First-principles data

KLu5Se8 [C2/m, No. 12]
functional: r2SCAN+rVV10
formation energy: -2.0 eV/atom

Sc3Zr3RuBi2 [P-62m, No. 189]
functional: r2SCAN meta-GGA
formation energy: -0.5 eV/atom

SrMg2Ir2 [I4/mmm, No. 139]
functional: r2SCAN meta-GGA
formation energy: -0.3 eV/atom

V6Mo3Mn [P2_1/m, No. 11]
functional: r2SCAN meta-GGA
formation energy: -0.1 eV/atom

Y8CN3S3 [R-3m, No. 166]
functional: r2SCAN meta-GGA
formation energy: -1.8 eV/atom

Cs3AcSc2Te6 [C2/m, No. 12]
functional: r2SCAN+rVV10
formation energy: -1.6 eV/atom

SrPt2GeSi [P4/nmm, No. 129]
functional: r2SCAN meta-GGA
formation energy: -0.9 eV/atom

Ti3O [Cmmm, No. 65]
functional: r2SCAN meta-GGA
formation energy: -1.5 eV/atom

Cs2CeTa2O7 [C2/m, No. 12]
functional: r2SCAN+U
formation energy: -3.0 eV/atom

MgPd3H [Pm-3m, No. 221]
functional: r2SCAN meta-GGA
formation energy: -0.5 eV/atom

Ta2VSb [Ama2, No. 40]
functional: r2SCAN meta-GGA
formation energy: -0.2 eV/atom

Sr8AgSn2 [C2/m, No. 12]
functional: r2SCAN meta-GGA
formation energy: -0.4 eV/atom